| Formula | Symmetry | Method | Result | lab value |
|---|---|---|---|---|
| Nb$_5$Rh$_6$Au | Immm, #71 | DFT (r2SCAN) | plasma frequency ω$_p$ 3.24 eV; v$_F$,rms 3.05 ×10⁵ m/s; ρ$_0$ × λ 16.2 ×10⁻¹⁶ Ω m²; ω$_p$,min 2.59 eV; max. plasma freq. 3.90 eV; ρ × λ (best axis) 11.9 ×10⁻¹⁶ Ω m² | - |
| LaAu$_2$ZnGe | I$\bar{4}$m2, #119 | DFT (r2SCAN) | CIELAB lightness L* 81; redness (a*) -1; CIELAB b* (+ yellow, − blue) 6; C* 6 | - |
| Y2Ni3GaGe4 | P-4m2 | DFT (r2SCAN) | average Bader charge of Y 1.72 e; average Bader charge of Ni -0.54 e; average Bader charge of Ga 0.14 e; average Bader charge of Ge -0.49 e | - |
| rhombohedral C60 polymer (C) | - | r2SCAN+rVV10 | E$_{hull}$ 436 meV per atom; cohesive energy 7.27 eV per atom; density ρ 2.02 g/cm^3 | C (phase not stated): cohesive energy 7.43 eV per atom (sublimation energy), density 3.5 g/cm³ (293 K, higher of two allotrope values) |
| BaCaPdO$_3$ | C2/m, #12 | DFT (r2SCAN) | mean Bader atomic volume of barium 22.7 Å^3; mean Bader atomic volume of calcium 12.0 Å^3; mean Bader atomic volume of palladium 16.1 Å^3; mean Bader atomic volume of oxygen 13.5 Å^3 | - |
| Ir$_5$Al$_6$ | Immm, #71 | DFT (r2SCAN) | worst-axis ρ$_{0λ}$ 30.3 ×10⁻¹⁶ Ω m² | - |
| La2Pd2Zn15 | R-3m | DFT (r2SCAN) | unscreened plasma energy of the conduction electrons 3.76 eV; smallest principal value of unscreened ħω_p 3.37 eV; energy of the lowest plasmon mode 12.53 eV; localised surface plasmon Q factor (−ε$_1$/ε$_2$) for 633 nm light 0.42; solar absorptivity of the opaque material 31 %; visible transmittance T$_{vis}$ at a film thickness of 10 nm 21 % | - |
| ScIr4Ga3 | P4/mmm | DFT (r2SCAN) | stiffness matrix element C$_{11}$ 343 GPa; stiffness matrix element C$_{12}$ 150 GPa; stiffness matrix element C$_{13}$ 200 GPa; stiffness matrix element C$_{33}$ 246 GPa; stiffness matrix element C$_{44}$ 99.0 GPa; stiffness matrix element C$_{66}$ 130 GPa | - |
| double perovskite NiMnIn$_2$O$_6$ | - | r2SCAN+U | electron effective mass in a direction tilted 10 degrees from the c axis 1.0 m₀; electron effective mass along the b axis 1.6 m₀; effective electron mass at 10° to the a* axis 3.1 m₀ | - |
| Cs2Li2CeSe4 | C2/m | r2SCAN+rVV10 shifted to the HSE06 gap | n (λ = 589 nm, E at 7° to c) 2.34; principal refractive index at 589 nm (axis close to the bc-plane normal) 2.69; refractive index along the b axis at 589 nm 2.75 | - |
| Ca$_3$Cu$_3$(AsO$_4$)$_4$ | P2$_1$/c, #14 | DFT (r2SCAN) | theoretical energy band gap 1.53 eV | - |
| CaAu4Ga2 | I4/mmm | DFT (r2SCAN) | electronic density of states N(E$_F$) with SO coupling 0.31 per eV per atom | - |
| KSn | I41/acd | DFT (r2SCAN) | formation energy per atom -0.37 eV per atom | - |
| CuPS | Pnma, #62 | DFT (r2SCAN) | ε$_1$ at 633 nm 12; dielectric loss factor ε″ at 633 nm wavelength 4.5 | - |
| ZrMnPt$_2$ | I4/mmm, #139 | DFT (r2SCAN) | magnitude of the Mn spin magnetic moment with spin-orbit coupling 4.09 μ_B | - |
| Sr$_6$Bi$_2$Al$_{12}$O$_{27}$ | R3, #146 | DFT (r2SCAN) | formation energy per atom -3.13 eV per atom | - |
| 6H-perovskite NaBa$_3$Ru$_2$O$_9$ | - | DFT (r2SCAN) | imaginary part of the interband dielectric function at 0.5 eV 11; imaginary part of the interband dielectric function at 0.75 eV 0.45; imaginary part of the interband dielectric function at 1 eV 0.11; imaginary part of the interband dielectric function at 1.25 eV 1.1; imaginary part of the interband dielectric function at 1.5 eV 2.2; imaginary part of the interband dielectric function at 2 eV 0.97 | - |
| Zr5PdBi3 | P63/mcm | DFT (r2SCAN) | bulk elastic modulus 112 GPa | - |
| NiPdGaAl | F$\bar{4}$3m, #216 | DFT (r2SCAN) | N(E$_F$) 0.36 per eV per atom | - |
| Ag1 Ge1 In1 S3 | Cmcm, No. 63 | DFT (r2SCAN) | linear pressure coefficient of E$_g$ -62.2 meV/GPa; theoretical V(dE_g/dV) 2.37 eV; theoretical hydrostatic deformation potential of the lowest direct gap (dE/d ln V) 2.41 eV; bulk modulus (K) 38.1 GPa | - |
| Sc3N2S | P63/mmc | DFT (r2SCAN) | imaginary part of the interband dielectric function at 3 eV 2.0; imaginary part of the interband dielectric function at 5 eV 6.6 | - |
| Ni$_2$RhZn$_3$ | Cmmm, #65 | DFT (r2SCAN) | formation energy per atom -0.33 eV per atom | - |
| FeCr$_2$SeS$_3$ | Imm2, #44 | hybrid DFT (HSE06) | theoretical smallest valence-to-conduction band separation at the same k-point 1.82 eV | - |
| AgAlO2 | R3m | DFT (r2SCAN) | minimum Al–O interatomic distance 1.90 Å; minimum Ag–O interatomic distance 2.16 Å | - |
| Ti$_2$NbZn$_6$ | P6/mmm, #191 | DFT (r2SCAN) | minimum Zn–Zn interatomic distance 2.43 Å; minimum Ti–Zn interatomic distance 2.84 Å; minimum Nb–Zn interatomic distance 2.85 Å | - |
| Cu$_2$HgGeSeS$_3$ | Cm, #8 | DFT (r2SCAN) | stiffness matrix element C$_{46}$ -0.3 GPa | - |
| K$_2$LiRh$_3$F$_{12}$ | R$\bar{3}$m, #166 | DFT (r2SCAN) | magnitude of C$_Q$(Li) 0.028 MHz; position of the highest-frequency peak in the lithium NQR spectrum 0.014 MHz; electric field gradient V$_{zz}$ at Rh -10.3 ×10²¹ V/m²; EFG asymmetry parameter η at the Rh site 0.14 | - |
| Ca$_3$Al$_2$Ge$_2$ | Immm, #71 | DFT (r2SCAN) | reflectivity for light of wavelength 450 nm 45 %; reflectivity for light of wavelength 550 nm 44 %; reflectivity for light of wavelength 633 nm 45 %; reflectivity for light of wavelength 650 nm 44 % | - |
| Ba$_4$Ti$_3$O$_{10}$ | Fmm2, #42 | DFT (r2SCAN) | linear pressure coefficient of E$_g$ -57.1 meV/GPa; theoretical V(dE_g/dV) 5.85 eV; theoretical hydrostatic deformation potential of the lowest direct gap (dE/d ln V) 8.16 eV; bulk modulus (K) 103 GPa | - |
| Ba$_3$Au$_4$Sb$_4$ | C2/m, #12 | r2SCAN+rVV10 | formation energy per atom -0.84 eV per atom | - |
| Ba$_2$ScAlO$_5$ | Cm, #8 | DFT (r2SCAN) | conduction-band effective mass at 3° from the a axis 0.66 m₀; electron effective mass along the b axis 0.79 m₀; m$_e$* at 3° from the ab-plane normal 1.0 m₀ | - |
| Fe1 Fr2 O4 Tl1 | I-4, No. 82 | r2SCAN+U | magnetic moment per atom 0.00 μB/atom | - |